DFT results

Q: What does HISS give for YZn6Ga2 (P4/mmm)?
A: The D(E) averaged from about 0.4 eV below to about 0.4 eV above EF is 0.183 states/eV per atom.

Task: estimate the SevenNet-l3i5 (machine-learned potential) result for CdBe2Se3 (No. 9).
Answer: V/N 20.9 Å^3/atom

Q: What does DFT-LDA give for an Al2NiLu(0 0 1) slab (No. 63) (13.5 Å thin film)?
A: The work function is 4.17 eV.

Task: estimate the HSE06 hybrid DFT result for Al2Pt5Y (No. 139) (remark: doubtful: it includes the strain energy of another functional's geometry).
Answer: ΔHf -1.26 eV atom⁻¹

Q: What does r2SCAN meta-GGA give for a sodium-for-tin substitution in K2NiF4-type SnBa2O4 (1 out of 5)?
A: The lattice parameter a is 4.193 Å, the c lattice constant is 13.32 Å, the mean distance between the dopant and its 6 nearest neighbours is 2.248 Å and the volume change per atom is 1.692 %.

Task: estimate the r2SCAN meta-GGA result for Al4Cu2WNb2 (No. 8).
Answer: D(E) averaged from about 0.4 eV below to about 0.4 eV above EF 0.572 states/eV per atom

Q: What does r2SCAN meta-GGA give for Co2IrNiTi8 (No. 139)?
A: The D(E) averaged from about 0.4 eV below to about 0.4 eV above EF is 0.728 states/eV per atom, the DOS spin polarization near EF is 1.09 % and the highest spin magnetic moment among all atomic sites is 1.106 μ_B.

Q: What does HSE06 hybrid DFT give for SnSc4SbTe2 (No. 10)?
A: The ΔHf is -1.14 eV atom⁻¹.

Task: estimate the r2SCAN meta-GGA result for Sc8Se7N (I4/mmm) (far pair).
Answer: minimum distance between the two nitrogen atoms 5.396 Å

Q: What does PET-OMat-S (machine-learned potential) give for Ni5Co6Fe (No. 71)?
A: The arithmetic mean of the Voigt and Reuss shear moduli is 88.03 GPa, the Young's modulus (Voigt–Reuss–Hill average) is 227.3 GPa, the Poisson's ratio (Hill) is 0.291, the longitudinal acoustic velocity (polycrystalline average) is 5.785 km/s, the S-wave velocity of the polycrystalline material is 3.142 km/s and the Debye temperature (elastic) is 470.6 K.

Task: estimate the r2SCAN meta-GGA result for Zn4Pt4La3 (No. 71).
Answer: D(E) averaged from about 0.4 eV below to about 0.4 eV above EF 0.484 states/eV per atom

Task: estimate the r²SCAN+D3(BJ) result for neutral antisite titanium on the zirconium sublattice (site 2 of 2) in Sn2TiZr2Se10 (No. 156) (periodic cell with 45 atoms).
Answer: avg. 1NN radial relaxation around the defect (+ outward, − inward) -0.095 Å and maximum atomic displacement in the host lattice 0.100 Å

Task: estimate the HSE06 hybrid DFT result for the (010) surface of KGeF2Cl (P21/m) (8.8 Å film).
Answer: EA 1.94 eV

Q: What does HSE06 hybrid DFT give for a lutetium-for-lanthanum substitution in LaCN2F (No. 63) (1 out of 6)?
A: The energy of substitution is 0.76 eV.

Task: estimate the PET-OMAD-S (machine-learned potential) result for Ag3Li2Lu (No. 164).
Answer: Debye temperature (elastic) 195.9 K

Q: What does HSE06 hybrid DFT give for a neutral Ta vacancy (site 2 of 2) in HfTa2Nb3C6 (P3m1) (48-atom cell)?
A: The D(E) averaged from about 0.4 eV below to about 0.4 eV above EF is 0.248 states/eV per atom.